Simulation summary

orthorhombic Rh₂Si(111) in Pnma, #62, outer planes as cut: Rh/Rh/Si/Si at depths of 0.0/0.2/0.3/0.5 Å, axes: 5.5 × 3.9 × 7.4 Å by RPBE//rev-vdW-DF2 (remark: not checked against measurements) -> work function 4.60 eV
cubic Cu(401) in Fm-3m, #225, off-cut from (100), not reconstructed by LDA on rescaled PBEsol geometries (remark: not checked against measurements) -> work function 4.75 eV [experiment: Cu (Fm-3m): work function = 4.47 eV]